First-principles data

Task: estimate the PBEsol result for the band of the Si-O stretch of OH bonded to Si (mixed with the motion of the slab's own bonds; one mode per cell) at the reacting site after the step O-HfCl3* + N2H4 → O-HfCl2(NHNH2)* + HCl (earlier: HfCl4 binds at O-H and loses Cl as HCl) on α-cristobalite SiO2(101) surface with 4.9 single silanol groups per nm² (1.6 nm² supercell) (remark: not checked against measurements; the product may have lower forms; rough, from few k-points).
Answer: IR intensity per cell summed over both in-plane directions 140 km/mol